* monoclinic AgHg2AlTe4 (Pc): r2SCAN+rVV10 computed electronic band gap 0.6 eV
* Cd2ZnBe7Te10 (C2): r2SCAN+rVV10 net spin moment 0.0 μB per atom
* rhombohedral WSiP3 (R-3m): rev-vdW-DF2 mean atomic volume 18 Å³ per atom
* CaCu5 (P6/mmm): DFT (PBEsol) mean atomic volume 14 Å³ per atom
* cubic Ba4Zn4Sn18Ge (I-43m), temperature: 300: Boltzmann equation in r2SCAN average phonon linewidth-to-frequency ratio at room temperature from the Boltzmann transport equation with r2SCAN 1.82 %
* monoclinic MgSnN2 (P2_1/c): hybrid DFT (HSE06) net spin moment 0.0 μB per atom
* rhombohedral CaW6O12 (R-3): DFT (r2SCAN) shear elastic modulus 74 GPa, Young modulus 183 GPa
* orthorhombic BaPrCuS3 (Pnma): r2SCAN+rVV10 mean atomic volume 24 Å³ per atom
* orthorhombic ordered Hf0.75Zr0.25O2 (Pnnn): hybrid DFT (HSE06) computed electronic band gap 6.1 eV
* PtTe5 (P-3m1): r2SCAN+rVV10 crystallographic density Dx 8.07 g/cm3, E_hull (compound itself excluded from the hull) 58 meV/atom, cohesive energy per atom 3.26 eV atom⁻¹, total density of states (TDOS) at EF 0.23 per eV per atom
* orthorhombic Hf7Cu10 (101) (Cmce): DFT (r2SCAN) γ_surf 2.1 J m-2
* ZnAl4P4S (P3m1): DFT (r2SCAN) ΔEf -0.8 eV atom⁻¹
* tetragonal SrCu2Ge2 (102) (I4/mmm): r2SCAN+rVV10 γ_surf 1.1 J m-2
* rhombohedral PbPoO3 (R3c): r2SCAN+rVV10 mean atomic volume 16 Å³ per atom
* cubic PtGeS (P2_13): hybrid DFT (HSE06) computed electronic band gap 1.6 eV
* tetragonal Ti3W3Fe2Co2Ni2Ge6 (P-4m2), temperature: 300: Boltzmann equation in PET-MAD, on a structure that the potential relaxed and DFT didn't relative coherence contribution to the lattice thermal conductivity at room temperature (BTE, machine-learned potential) 1.87 %, relative contribution of four-phonon processes to the scattering of heat-carrying modes at room temperature, from the Boltzmann transport equation with a machine-learned potential 3.6 %, κ-weighted median phonon MFP (MLIP, BTE, 300 K) 46.2 nm, a-axis lattice thermal conductivity at room temperature (BTE, machine-learned potential) 13.49 W/m-K, lattice thermal conductivity κb at room temperature from BTE calculations with an ML potential 13.49 W/m-K, κL along c at room temperature (MLIP-BTE) 7.57 W/m-K
* trigonal SiBCP (P3m1), carriers: electrons: a thermal average over PBEsol's bands (fitted to HSE06's) n-type conductivity effective mass from HSE06 bands 0.355 mₑ
* tetragonal SrW4C4 (I4/m), spin-orbit: if heavy: Ziman's formula (on r2SCAN's electron-phonon coupling, with PBEsol's spin-orbit correction) phonon-limited TCR at room temperature (r2SCAN, including any SOC correction) 0.404 % per K
* tetragonal Re4Ge2Si5 (P-4c2): DFT (r2SCAN) ΔEf -0.3 eV atom⁻¹
* orthorhombic Li3Ba2AgTe4 (Pmc2_1): Meep, on r2SCAN with the gap of HSE06 flat-lens zone efficiency at λ = 532 nm 73 %
* HfTi2Nb4Mo (R-3m): DFT (PBEsol) B0 159 GPa
* Sc2TiNbCN3 (P63mc): DFT (PBEsol) shear elastic modulus 192 GPa, Young modulus 462 GPa
* triclinic Cs2Rb3KTa2O8 (101) (P1): DFT (r2SCAN) γ_surf 0.3 J m-2
* trigonal Hg3O (P3_121): hybrid DFT (HSE06) computed min. direct gap 1.36 eV